Computed values

Crystal; Symmetry; Functional; Remark; Result
Ga2ScLa; P4/mmm, no. 123; PET-MAD-S 1.6 (machine-learned potential); -; "elastic constant C11 51.95 GPa; elastic constant C12 68.46 GPa; elastic constant C13 52.73 GPa; elastic constant C33 99.51 GPa; elastic constant C44 35.04 GPa"
ZnPdRhIn; F-43m, no. 216; PET-OMAD-S (machine-learned potential); -; "elastic constant C11 139.5 GPa; elastic constant C12 163.9 GPa; elastic constant C44 75.22 GPa"
Hf2BiKO6; P4mm, no. 99; SOGGA11; -; "elastic constant C11 217.3 GPa; elastic constant C12 64.49 GPa; elastic constant C13 64.65 GPa; elastic constant C33 261.7 GPa; elastic constant C44 -242.4 GPa"
CuRuMo2; Fm-3m, no. 225; PET-OMat-S (machine-learned potential); doubtful: the cell is unstable against strain in DFT; "elastic constant C11 123.8 GPa; elastic constant C12 267.8 GPa; elastic constant C44 44.99 GPa"
SnGe2C5; R3m, no. 160; SevenNet-l3i5 (machine-learned potential); -; "elastic constant C11 -222.6 GPa; elastic constant C12 582.2 GPa; elastic constant C13 130.0 GPa; elastic constant C33 270.3 GPa; elastic constant C44 62.15 GPa"
MgCaAsBr; P4/nmm, no. 129; MACE-MPA-0 (machine-learned potential); -; "elastic constant C11 54.15 GPa; elastic constant C12 20.07 GPa; elastic constant C13 17.09 GPa; elastic constant C33 49.64 GPa; elastic constant C44 -46.55 GPa"
In3ScTe6; R3, no. 146; SevenNet-l3i5 (machine-learned potential); -; "elastic constant C11 45.99 GPa; elastic constant C12 29.19 GPa; elastic constant C13 23.96 GPa; elastic constant C33 41.44 GPa; elastic constant C44 -2.56 GPa"
La2Ru3Fe; R-3m; SevenNet-l3i5 (machine-learned potential); -; "elastic constant C11 106.9 GPa; elastic constant C12 99.94 GPa; elastic constant C13 102.3 GPa; elastic constant C33 175.7 GPa; elastic constant C44 -0.17 GPa"